When ScNiIrSn (F-43m, cubic) is calculated with DFT-r2SCAN, the bulk over shear modulus is 3.56, the longitudinal sound speed is 4.61 km/s, the transverse sound speed is 2.09 km/s, the mean sound speed is 2.35 km/s, the Debye temperature is 278 K and the minimum lattice thermal conductivity is 0.77 W/(m K).
We ran DFT-r2SCAN on Pd5InSi (P4/mmm, tetragonal) (remark: metallic, and in good metals electrons carry most of the heat) and found that its bulk over shear modulus is 2.87, its longitudinal sound speed is 4.90 km/s, its transverse sound speed is 2.39 km/s, its mean sound speed is 2.69 km/s, its Debye temperature is 320 K and its minimum lattice thermal conductivity is 0.86 W/(m K).